Simulation summary

crystal; symmetry; system; method; remark; result
C9H9ClO3; P21; under 0.5 GPa pressure; r²SCAN; -; directionally averaged hole effective mass (harmonic mean) 2.421 m_0
AgBC4N4; P-43m; -; HSE; doubtful; directionally averaged hole effective mass (harmonic mean) 5.069 m_0
HfSnS4; P-3m1; -; rev-vdW-DF2; doubtful; directionally averaged hole effective mass (harmonic mean) 2.250 m_0
InB6As7; R3; -; SOGGA; -; "directionally averaged hole effective mass (harmonic mean) 0.248 m_0; shear modulus (VRH average) 95.69 GPa; E_VRH 227.9 GPa; elastic stiffness coefficient c11 258.5 GPa; elastic stiffness coefficient c12 56.28 GPa"
K4CuBr5; R3m; -; r²SCAN; -; directionally averaged hole effective mass (harmonic mean) 3.400 m_0
BaCaSeTe; Cm; -; GGA-PBEsol; -; "directionally averaged hole effective mass (harmonic mean) 0.362 m_0; energy per atom referenced to the R3m atomic arrangement 11.80 meV atom⁻¹"
Al7P3As3Sb; Imm2; -; r²SCAN; doubtful; directionally averaged hole effective mass (harmonic mean) 0.396 m_0
CsKLaBiTe4; P2/m; -; r²SCAN; -; directionally averaged hole effective mass (harmonic mean) 0.594 m_0
K3BAs2; C2/c; -; GGA-PBEsol; -; directionally averaged hole effective mass (harmonic mean) 0.948 m_0
NaCdF3; Pm-3m; -; LDA; doubtful; directionally averaged hole effective mass (harmonic mean) 0.991 m_0
Al5GaP5As; Pmm2; +4.5% shear strain between [001] and [010]; SCAN+rVV10; -; directionally averaged hole effective mass (harmonic mean) 0.336 m_0
Be8CoIrAl2; P-4m2; +1% [100] uniaxial strain, lateral dimensions fixed; GGA-PBEsol; -; "directionally averaged hole effective mass (harmonic mean) 0.311 m_0; strain energy 1.198 meV atom⁻¹; uniaxial stress (tension positive) 4.043 GPa"
ordered In0.875Ga0.125Se0.5S0.5; P3m1; under 1 GPa pressure; rev-vdW-DF2; -; directionally averaged hole effective mass (harmonic mean) 0.167 m_0
SeO3; Cmcm; under 4 GPa pressure; r2SCAN+D3(BJ); doubtful; directionally averaged hole effective mass (harmonic mean) 2.172 m_0
C6H10Cl4N4Pd; P-1; -; r2SCAN+rVV10; doubtful; directionally averaged hole effective mass (harmonic mean) 4.960 m_0
FrKLuAgCl6; F-43m; -; r²SCAN; -; "directionally averaged hole effective mass (harmonic mean) 0.914 m_0; optical transition energy (median) 9.694 eV"
C8H12S4; P-1; -; HSE06+D3; doubtful; directionally averaged hole effective mass (harmonic mean) 2.244 m_0
Hf2N2Se; P63/mmc; +1.6% biaxial strain in the (0001) plane, other dimensions held; MS0; -; "directionally averaged hole effective mass (harmonic mean) 0.411 m_0; strain energy 8.865 meV atom⁻¹; mean biaxial stress (tension positive) 6.386 GPa"
KBaAs; F-43m; -; LDA; doubtful; directionally averaged hole effective mass (harmonic mean) 1.065 m_0
LuBiO4; I41/amd; -; GGA-PBEsol; doubtful; directionally averaged hole effective mass (harmonic mean) 1.181 m_0
orthorhombic GeSe; -; -; LDA; -; directionally averaged hole effective mass (harmonic mean) 1.407 m_0
ordered AlP0.5As0.5; P1; -; GGA-PBEsol; -; "directionally averaged hole effective mass (harmonic mean) 0.285 m_0; energy per atom referenced to the I-42d atomic arrangement 2.583 meV atom⁻¹"
Cu2SO4; P2/c; -; LDA+U; -; directionally averaged hole effective mass (harmonic mean) 1.611 m_0
CN; Pnnm; -; TASK; -; directionally averaged hole effective mass (harmonic mean) 0.523 m_0